DFT results

| crystal | method | result |
|---|---|---|
| CH3N(CH3)CH2C(CH3)O adsorbed on Ni(111) | rev-vdW-DF2 | d_min(C–Ni), adsorbate C to surface Ni 1.96 Å; d_min(O–Ni), adsorbate O to surface Ni 2.00 Å; d_min(N–Ni), adsorbate N to surface Ni 2.09 Å; longest carbon-carbon bond length in the adsorbate 1.53 Å; intra-adsorbate C–O bond length 1.39 Å; d_max(C-N) within the adsorbate 1.49 Å |
| CCCHCC on the Al/Ni-terminated (110) surface of NiAl | rev-vdW-DF2 | d_min(C–Ni), adsorbate C to surface Ni 1.89 Å; d_min(C–Al), adsorbate C to surface Al 2.04 Å; longest carbon-carbon bond length in the adsorbate 1.43 Å; intra-adsorbate C–H bond length 1.10 Å |